At the HSE level, rhombohedral Mg2Zn3S3Te2 (11-20) (space group R3m, No. 160) (4.1 Å thick) shows an IP of 6.58 eV.

At the GGA-PBEsol level, a Nb-for-Pt substitution in L12 PtCu3 (1 in every 8 substituted) (remark: doubtful: the average over energy may be far from the value at the Fermi level itself, and can even change the other way) shows an electronic density of states near the Fermi level (within about 0.4 eV) of 0.484 states/eV per atom.

According to r²SCAN, a Ga-for-Al substitution (site 3 of 3) in tetragonal RuNi4Al5 (space group P4/mmm, No. 123) (1 in every 20 substituted) has a unit-cell edge length a of 2.920 Å, a cell length c of 14.20 Å, an avg. dopant–NN distance (14 neighbors) of 2.662 Å and a change in average atomic volume of 0.060 %.

According to rev-vdW-DF2, rock-salt scandium(III) nitride (space group Fm-3m, No. 225) has an electronic density of states near the Fermi level (within about 0.4 eV) of 0.037 states/eV per atom.

According to r²SCAN, a Zn-for-Ga substitution (site 3 of 4) in monoclinic CdGa5Al5O16 (space group Cm, No. 8) (1 in every 5 substituted) has a unit-cell edge length a of 10.08 Å, a unit-cell edge length b of 5.873 Å, a cell length c of 9.832 Å, an avg. dopant–NN distance (6 neighbors) of 2.074 Å and a change in average atomic volume of 0.527 %.

According to HSE, monoclinic Sr2ScSbO6 (space group C2/m, No. 12) has a computed largest Eg near the Fermi energy of 5.682 eV and a computed E_gap (HOMO-LUMO) of 5.682 eV.

According to r²SCAN, orthorhombic Ag3CuIn (100) (space group Pnma, No. 62) (13.9 Å thick) (remark: doubtful) has an electronic density of states near the Fermi level (within about 0.2 eV) of 0.317 states/eV per atom.

According to HSE, a neutral O vacancy (site 3 of 4) in Na4CoO4 (space group P-1) (36-atom cell) (remark: not the ground state) has a computed largest Eg near the Fermi energy of 1.532 eV, a computed E_gap (HOMO-LUMO) of 0.000 eV, a net μ_spin per cell of 18 μ_B and a largest on-site spin moment of 3.178 μ_B.

According to GGA-PBEsol, trigonal PbMn2O6 (space group P-31m, No. 162) (remark: not the ground state) has a unit-cell edge length a of 4.919 Å, a cell length c of 4.641 Å, a density ρ of 7.052 g/cm3, a mean nearest-neighbour distance of 1.907 Å and a minimum interatomic distance of 1.865 Å.

At the HSEsol level, the (101) surface of K2SCl4Br2 (space group I4/m) (22.7 Å film) shows a computed band gap of 2.60 eV.

According to GGA-PBEsol, a neutral Rh antisite on the B site in anti-NiAs-type rhodium monoboride (32-atom supercell) has an electronic density of states near the Fermi level (within about 0.4 eV) of 0.335 states/eV per atom.

According to r²SCAN, hexagonal Y2RuIn3 (10-10) (space group P6_3/mmc, No. 194) (5.0 Å thick) has a work function of 3.36 eV.

At the r²SCAN level, a neutral vacant Ru site in monoclinic RuOsTe4 (space group P2/m, No. 10) (24-atom cell, chemical potentials of the pure elements) shows a formation enthalpy of 2.15 eV.

According to HSE, a Sb-for-Ge substitution (site 4 of 12) in monoclinic SnGe6Si (space group Cm, No. 8) (1 in every 36 substituted) has an electronic density of states near the Fermi level (within about 0.4 eV) of 0.114 states/eV per atom.

According to rVV10, monoclinic BiSb3Se4Cl4 (space group Cm, No. 8) has a mh* (harmonic average over directions) of 0.788 m0, a Voigt–Reuss–Hill shear modulus of 11.23 GPa, a Hill Young's modulus EH of 29.05 GPa, a highest Γ-point phonon frequency of the simulation cell of 199.9 cm^-1, an energy relative to the composition-weighted average of SbSeCl and BiSeCl in their P21/m forms of -1.777 meV/atom and a Poisson's ratio from the Hill-averaged bulk and shear moduli of 0.293.

At the r²SCAN level, Fe substituting for Ni in Y2NiGe3 (space group P6/mmm) (1 in 4) shows an electronic density of states near the Fermi level (within about 0.4 eV) of 0.381 states/eV per atom, a spin polarization near EF of -10.47 % and a largest on-site spin moment of 2.191 μ_B.